{"formula": "MgPb₂S₂Se", "sg": "I4/mmm", "case": "under 8 GPa pressure", "xc": "DFT (PBEsol)", "calculated VBM–CBM gap [eV]": 0.67}